DFT results

Crystal; Symmetry; Case; Method; Calculated bandgap energy [eV]
CrRu2; C2/m; -; HSE06; 0.00
CaMgGa2Al; -; (100) film, about 11 Å thick; LDA; 0.00
Ni3GeTe2; P63/mmc, #194; two-dimensional structure, 1 ML; HSE06+D3(BJ); 0.00
La2GeS5; Pbam; (100) surface, 7.7 Å film; optB88-vdW; 0.65
ZrTiCoNiGe2; Pm, #6; -; HISS; 0.00
MnCrIr6; P-6m2, #187; -; HSE06; 0.00
Ca2MnO4 (0 1 0); Pbam, #55; 13.9-Å-thick slab; PBEsol+DMFT; 1.77
KScSe2 (11-20); P-3m1, #164; 13.7-Å-thick slab; N12-SX; 2.42
DyRh2Si2; I4/mmm; -; HSE06; 0.00
BiInO3; R3c, #161; -; HSE06; 4.37
ordered W0.5Mo0.5S0.5Te1.5; P21/m, #11; two-dimensional structure, 1 ML; HSEsol; 1.60
Hf2Zn (1 0 0); I4/mmm, #139; 11.2-Å-thick slab; HSE06; 0.00